Compound & Space group & System & Functional & Result \\
\hline
Ba2Zn2SiSn & P-6m2 & (11-20) surface, 9.0 Å film & LDA & CBM depth below vacuum 2.6 eV \\
h-Fe$_{3}$O$_{4}$ & Cmcm & arsenic on the oxygen site (site 2 of 3), 1 in every 24 substituted & HISS & highest spin magnetic moment among all atomic sites 4.179 Bohr magnetons \\